Calculations on the (110) surface of BeGe2B2O8 (space group I41/acd) with DFT (r2SCAN) (remark: may be polar) yield a surface energy of 1.5 J/m2.
With DFT (r2SCAN), we obtain for a (010)-oriented surface of BePdI4 (space group Ibam, no. 72) a surface energy of 0.0 J/m2.
Calculations on a (10-13)-oriented surface of ordered LiBa0.75Sr0.25P (space group P-3m1, no. 164) with DFT (r2SCAN) yield a surface energy of 0.7 J/m2.
Calculations on a (1-11)-oriented surface of NaBi15O8F32 (space group P1, no. 1) with r2SCAN+rVV10 yield a surface energy of 0.5 J/m2.
Calculations on a (100)-oriented surface of Al2TeS2 (space group I41md, no. 109) with r2SCAN+rVV10 yield a surface energy of 0.7 J/m2.
With DFT (r2SCAN), we obtain for a (111)-oriented surface of Ca5YGe3 (space group Cccm, no. 66) a surface energy of 0.8 J/m2.
Calculations on the (130) surface of Cs4CaH4S (space group I4/m) with r2SCAN+rVV10 (remark: perhaps lowered by a distortion) yield a surface energy of 0.3 J/m2.
With DFT-PBEsol, we obtain for the (110) surface of ThSiS4 (space group I-42d) a surface energy of 0.5 J/m2.
With DFT (r2SCAN), we obtain for the (210) surface of half-Heusler HfNiSn (space group F-43m) (no spin) a surface energy of 2.2 J/m2.
Calculations on a (001)-oriented surface of Li3TlTiSe4 (space group Pnma, no. 62) with r2SCAN+rVV10 yield a surface energy of 0.4 J/m2.
With DFT (r2SCAN), we obtain for a (10-11)-oriented surface of ordered Sr0.5Ca0.5CO3 (space group R-3, no. 148) a surface energy of 0.6 J/m2.
Calculations on a (101)-oriented surface of Tm3Pt3Ga8 (space group Immm, no. 71) with DFT (r2SCAN) yield a surface energy of 1.4 J/m2.
Calculations on a (110)-oriented surface of Pt3InN (space group Pm-3m, no. 221) with DFT (r2SCAN) (remark: perhaps lowered by a distortion) yield a surface energy of 0.3 J/m2.
With r2SCAN+rVV10, we obtain for a (0001)-oriented surface of Ba2Bi12Te21 (space group R-3, no. 148) a surface energy of 0.2 J/m2.
With DFT (r2SCAN), we obtain for a (31-1)-oriented surface of Ca2Zr3O8 (space group C2/m, no. 12) a surface energy of 0.9 J/m2.
With DFT (r2SCAN), we obtain for the (010) surface of Ni3Rh2AgGa4Bi (space group Cmcm) (no spin) a surface energy of 0.2 J/m2.
Calculations on a (11-24)-oriented surface of BaAuGe (space group P63/mmc, no. 194) with DFT (r2SCAN) yield a surface energy of 0.7 J/m2.
Calculations on a (110)-oriented surface of ordered CsBa0.5Sr0.5SiTe3 (space group C2, no. 5) with DFT (r2SCAN) yield a surface energy of 0.3 J/m2.
Calculations on a (001)-oriented surface of CaSnTe2 (space group P4/nmm, no. 129) with r2SCAN+rVV10 yield a surface energy of 0.3 J/m2.
With r2SCAN+rVV10, we obtain for a (10-10)-oriented surface of ordered Ge0.5Si0.5 (space group P-6m2, no. 187) (remark: may be polar) a surface energy of 1.3 J/m2.
Calculations on the (001) surface of Zr2MoCN (space group Pmma) with DFT (r2SCAN) yield a surface energy of 1.5 J/m2.
With DFT (r2SCAN), we obtain for the (10-10) surface of YMg3N3 (space group P63/mmc) a surface energy of 1.4 J/m2.
With DFT (r2SCAN), we obtain for the (211) surface of Co2TaGa (space group Fm-3m) a surface energy of 2.9 J/m2.
Calculations on a (110)-oriented surface of Ru4Pt2Ga7 (space group I4/mmm, no. 139) with DFT (r2SCAN) yield a surface energy of 1.4 J/m2.